Calculated properties

TaVSbTe6 in P21/m; r²SCAN+rVV10; E_f: -0.2 eV atom⁻¹
Ca2ReO4 (calcium rhenium oxide) in Pbca; hybrid DFT (HSE06); E_f: -2.4 eV atom⁻¹